DFT results

crystal & space group & case & method & result \\
\hline
ordered Mg0.25Hg0.25Zn0.5S & I-42m & hole carriers & r2SCAN + spin-orbit coupling & maximum power factor divided by relaxation time at 300 K 18 ×10¹⁰ W/(m K² s); maximum power factor divided by relaxation time at 600 K 52 ×10¹⁰ W/(m K² s); maximum power factor divided by relaxation time at 900 K 82 ×10¹⁰ W/(m K² s) \\
Ru2ZnO6 & P321 & at T = 300 K & r2SCAN meta-GGA & 100 × F_cubic/F_harmonic at classical thermal displacements 15; percent 4-phonon contribution to τ⁻¹ of heat-carrying phonons 3; percentage of κ_lat carried by phonon coherences 7 \\
Ca2MnAs2 & Cmc21 & at 600 K & r2SCAN meta-GGA & lattice thermal conductivity along the a axis 1.9 W/(m K); κ_lat (b axis) 1.2 W/(m K); κ_lat (c axis) 1.5 W/(m K) \\
SrGeV2O8 & C2/c & at 300 K & r2SCAN meta-GGA & frequency at 50% cumulative lattice thermal conductivity 50 1/cm; frequency at 90% cumulative lattice thermal conductivity 320 1/cm \\
PtLaSbO6 & P312 & at T = 300 K & r2SCAN meta-GGA & median free path ℓ of the phonons that carry heat 36 nm; median vg of heat-carrying phonons 2.6 km/s; median phonon lifetime (heat-carrying modes) 14 ps \\
Cu3VTeS3 & R3m & - & r2SCAN meta-GGA & cell volume per atom 20.8 Å³ per atom \\
GaCd2CuSe4 & I-42m & - & r2SCAN meta-GGA & average total dielectric constant (electronic + ionic) 11.2; average polar phonon energy 25 meV; mean phonon energy 17 meV \\
Ba3Te2Se & P-3m1 & - & r2SCAN meta-GGA & mh* (Fröhlich model) 0.62 m_e; Frohlich mass (electron) 0.43 m_e \\